First-principles data

SevenNet-l3i5 (machine-learned potential) predicts that alpha-Ta5Si3 in I4/mcm (+0.5% biaxial strain in the (001) plane) has an energy relative to the unstrained cell of 0.704 meV/atom and a mean in-plane stress, positive in tension of 1.407 GPa.
GGA-PBEsol predicts that AgIn in P-6m2 (+2% biaxial strain in the (11-20) plane, other dimensions held) (remark: doubtful) has an energy relative to the unstrained cell of 7.931 meV/atom.
r²SCAN predicts that Pb3HfNb2O9 in Cmmm (-1.2% biaxial strain in the (001) plane) (remark: doubtful) has an energy relative to the unstrained cell of 5.043 meV/atom.
PET-OMat-S (machine-learned potential) gives V$_2$TiNbSi$_4$ in Pmmm, #47 (-1% biaxial strain in the (010) plane) an energy relative to the unstrained cell of 2.701 meV/atom and a mean in-plane stress, positive in tension of -3.122 GPa.
SevenNet-0+D3(BJ) (machine-learned potential) predicts that ordered Mg$_{0.5}$Cd$_{0.5}$Se$_{0.75}$Te$_{0.25}$ in P3m1, #156 (+1.2% biaxial strain in the (0001) plane) has an energy relative to the unstrained cell of 1.832 meV/atom and a mean in-plane stress, positive in tension of 0.832 GPa.
PET-OMAD-S (machine-learned potential) predicts that Ta$_2$Si$_3$C$_5$ in I-4m2, #119 (+1.6% biaxial strain in the (001) plane) has an energy relative to the unstrained cell of 5.640 meV/atom and a mean in-plane stress, positive in tension of 4.659 GPa.
CHGNet 0.3.0 (machine-learned potential) gives Ti$_2$WHfO$_8$ in P-4m2, #115 (+3% biaxial strain in the (110) plane) an energy relative to the unstrained cell of 8.004 meV/atom and a mean in-plane stress, positive in tension of 3.459 GPa.
rSCAN gives ordered HgSe$_{0.5}$S$_{0.5}$ in P-4m2, #115 (-3.6% biaxial strain in the (100) plane) an energy relative to the unstrained cell of 17.02 meV/atom and a mean in-plane stress, positive in tension of -2.658 GPa.
SevenNet-0 (machine-learned potential) predicts that InPS$_4$ in I-4, #82 (-1% biaxial strain in the (001) plane) has an energy relative to the unstrained cell of 0.175 meV/atom and a mean in-plane stress, positive in tension of -0.089 GPa.
GGA-PBEsol gives pyrite-type RuS2 in Pa-3 (+1.5% biaxial strain in the (001) plane) an energy relative to the unstrained cell of 9.630 meV/atom and a mean in-plane stress, positive in tension of 6.963 GPa.
PET-OMat-S (machine-learned potential) gives Tl$_2$Sc$_3$La$_3$C$_2$ in P-4m2, #115 (-3% biaxial strain in the (001) plane) an energy relative to the unstrained cell of 17.25 meV/atom and a mean in-plane stress, positive in tension of -4.039 GPa.
PET-OMat-S (machine-learned potential) predicts that Ni$_8$PtCoFe$_2$ in Amm2, #38 (-2.4% uniaxial strain along [001]) has an energy relative to the unstrained cell of 5.489 meV/atom and a uniaxial stress, positive in tension of -6.721 GPa.
PET-MAD-S 1.6+D3(BJ) (machine-learned potential) predicts that Al$_2$GaP$_3$ in C222, #21 (-3% biaxial strain in the (010) plane) has an energy relative to the unstrained cell of 15.43 meV/atom and a mean in-plane stress, positive in tension of -4.271 GPa.
GGA-PBEsol predicts that Cu$_3$Co$_5$ in Fmm2, #42 (-1.5% biaxial strain in the (010) plane, other dimensions held) (remark: doubtful) has an energy relative to the unstrained cell of 7.943 meV/atom.
MACE-MPA-0 (machine-learned potential) gives spinel Al$_2$CdO$_4$ in Fd-3m, #227 (+0.8% uniaxial strain along [001]) an energy relative to the unstrained cell of 0.185 meV/atom and a uniaxial stress, positive in tension of 0.685 GPa.
PBEsol+D3 predicts that a sheet of Sb2S3 (+1% biaxial strain in its plane) has an energy relative to the unstrained cell of 1.663 meV/atom and a mean in-plane stress, positive in tension of 1.002 N/m.
PET-MAD-S 1.6 (machine-learned potential) gives Ti$_5$NbO$_{12}$ in C2/m, #12 (-2.4% biaxial strain in the (001) plane) an energy relative to the unstrained cell of 15.82 meV/atom and a mean in-plane stress, positive in tension of -10.26 GPa.
GGA-PBEsol gives NiPdSi$_2$ in Pmc2$_1$, #26 (+2% uniaxial strain along [001], other dimensions held) (remark: doubtful) an energy relative to the unstrained cell of 4.723 meV/atom.
rev-vdW-DF2 gives ordered WS$_{0.5}$Se$_{1.5}$ in Pmn2$_1$, #31 (+5.4% shear strain between [100] and [010]) an energy relative to the unstrained cell of 2.811 meV/atom and a shear stress of 0.755 GPa.
GGA-PBE gives PbSnSTe in Pmmn (+2.4% uniaxial strain along [001], other dimensions held) (remark: doubtful) an energy relative to the unstrained cell of 3.350 meV/atom.
PBE+D3(BJ) predicts that ordered W$_{0.5}$Mo$_{0.5}$Se$_2$ in P-6m2, #187 (+2.4% biaxial strain in the (0001) plane, other dimensions held) has an energy relative to the unstrained cell of 15.32 meV/atom and a mean in-plane stress, positive in tension of 5.040 GPa.
GFN1-xTB (tight binding) gives ordered W$_{0.5}$Mo$_{0.5}$SSe in P3m1, #156 (+1.5% biaxial strain in the (0001) plane) an energy relative to the unstrained cell of 4.868 meV/atom and a mean in-plane stress, positive in tension of 2.787 GPa.
PET-OMat-S (machine-learned potential) predicts that HfTi3O8 in C222 (-3% biaxial strain in the (001) plane, other dimensions held) has an energy relative to the unstrained cell of 28.00 meV/atom and a mean in-plane stress, positive in tension of -12.77 GPa.
SevenNet-0 (machine-learned potential) predicts that Fe2PtNi in Pmmm (+1% biaxial strain in the (001) plane) has an energy relative to the unstrained cell of 1.591 meV/atom and a mean in-plane stress, positive in tension of 2.066 GPa.
rigid-ion Morse (force field) predicts that ordered Mg$_2$Sn$_{0.5}$Si$_{0.5}$O$_4$ in F-43m, #216 (-1.5% biaxial strain in the (001) plane) has an energy relative to the unstrained cell of 2.818 meV/atom and a mean in-plane stress, positive in tension of -2.889 GPa.
SevenNet-l3i5 (machine-learned potential) predicts that α-CsSnI3 in Pm-3m (+1% uniaxial strain along [001]) has an energy relative to the unstrained cell of 0.477 meV/atom and a uniaxial stress, positive in tension of 0.306 GPa.
GGA-PBE gives SiSn in P63mc (-1% uniaxial strain along [1-100]) an energy relative to the unstrained cell of 0.884 meV/atom and a uniaxial stress, positive in tension of -1.006 GPa.
LDA gives NbBa$_2$ScO$_6$ in P4/mmm, #123 (+0.8% biaxial strain in the (001) plane) an energy relative to the unstrained cell of 1.883 meV/atom and a mean in-plane stress, positive in tension of 2.998 GPa.
MACE-MPA-0+D3(BJ) (machine-learned potential) gives ordered Sn$_{0.2}$Si$_{0.8}$C in P3m1, #156 (+1% biaxial strain in the (11-20) plane) an energy relative to the unstrained cell of 3.138 meV/atom and a mean in-plane stress, positive in tension of 4.355 GPa.
r²SCAN gives Ga$_3$Ag$_3$TaY in P-4m2, #115 (+1.5% biaxial strain in the (110) plane, other dimensions held) an energy relative to the unstrained cell of 5.426 meV/atom and a mean in-plane stress, positive in tension of 3.126 GPa.
MACE-MPA-0 (machine-learned potential) predicts that sphalerite ZnSe (+2% uniaxial strain along [111]) has an energy relative to the unstrained cell of 2.709 meV/atom and a uniaxial stress, positive in tension of 1.832 GPa.
MACE-MPA-0 (machine-learned potential) predicts that Co$_2$Fe$_3$ in Fmmm, #69 (+1% biaxial strain in the (100) plane) has an energy relative to the unstrained cell of 1.349 meV/atom and a mean in-plane stress, positive in tension of 1.884 GPa.